Computed values

bare W(110) versus amorphous SiO2 with 4.1 OH per nm², initial uptake of HfCl4 after the inhibitor acetic acid (100 Pa; a full layer wherever it stays), precursor at 10 Pa by transition-state theory on rev-vdW-DF2//r²SCAN+rVV10 (no better than guessing on published processes) (remark: this method missed its lab check on sticking probabilities; first steps on ideal surfaces, not a film's selectivity; one patch of a glass that a learned potential made; the limits are for a further step that takes 1 s or no time; the slab has a lower form; this approach missed its lab check on selectivity; uptake on SiO2 may be too low; uptake on W(110) is rough) → lower limit of log10 r_uptake(W(110)) − log10 r_uptake(SiO2) at 150 °C -20.1, upper bound on log10 of the uptake-rate ratio, W(110) to SiO2, at 150 °C -12.7